When a Cl atom (in Cl3Si; bonded to Si; one of 3 alike) of the adsorbed product of the step O-SiMe3* + SiCl4 → O-SiCl3* + SiMe3Cl (earlier: SiMe3(NMe2) binds at O-H and loses NMe2 as HNMe2) on α-cristobalite SiO₂(101) surface with 4.9 single silanol groups per nm² (surface concentration Γ = 0.61 nm⁻²) is calculated with HSE06 ΔSCF on r2SCAN+rVV10 geometries (remark: not checked against measurements; the product may have lower forms), the Cl 2p3/2 core-level shift with respect to Si-bound Cl in gaseous SiCl₄ is -0.48 eV.
We ran r2SCAN ΔSCF on r2SCAN+rVV10 geometries on a Cl atom (in Cl2HHfO; bonded to Hf; accepting an H bond from O; Cl-Hf 2.43 Å) of the adsorbed product of the step O-HfCl3* + H2O → O-HfCl2(OH)* + HCl (earlier: HfCl4 binds at O-H and loses Cl as HCl) on hydroxylated α-Al2O3(0001), with 15.3 bridging OH per nm² (coverage 0.73 per nm²) (remark: not checked against measurements; the product may have lower forms) and found that its Cl 2p3/2 core-level shift with respect to Hf-bound Cl in gaseous HfCl₄ is -3.09 eV, its initial-state contribution to the Cl 2p3/2 core-level shift relative to Cl bonded to Hf in gas-phase HfCl₄ is -2.32 eV and its screening contribution to the Cl 2p3/2 binding energy shift with respect to Cl bound to Hf in gaseous HfCl₄ is -0.77 eV.
We ran RPBE ΔSCF on r2SCAN+rVV10 geometries on a Cl atom (in Cl3Ti; bonded to Ti) of the adsorbed product of the step TiCl4 → TiCl3* + Cl* on Ru(0001)-p(2×2)-O (θ = 1/4, hcp sites) (surface concentration Γ = 0.99 nm⁻²) (remark: not checked against measurements; the product may have lower forms) and found that its Cl 2p3/2 CLS vs. Ti-bonded Cl in gas-phase TiCl₄ (WF of the adsorbate-free surface added) is -2.75 eV.